Formula	Case	Method	Largest ∠F–Si–F [deg]
gaseous SiCpF3	name: (cyclopentadienyl)trifluorosilane	ωB97X-D3(BJ)	108